PbInHf₆ (P-6m2) | DFT-PBEsol (remark: doubtful: the cell and its end members may not have kept one structure) | energy of mixing from Hf3In and Hf3Pb in the P63/mmc structure: -4.310 meV/atom